Computed values

| Compound | Case | Theory | Remark | Nuclear quadrupole interaction constant C_Q(¹¹⁵In) [MHz] |
|---|---|---|---|---|
| a-InGaZnO₄ | In atom (bonded to 5 O; 3.65 Å from the defect) at interstitial H (charge +1; as a hydroxyl; nearest metals In at 2.6 Å, Ga at 2.7 Å, Zn at 2.7 Å, Zn at 2.8 Å and Ga at 3.0 Å) | LAK on r²SCAN geometries | such values missed their lab check, which had only other elements; a learned potential made the glass; the sign means little, as η is near 1 | -142 |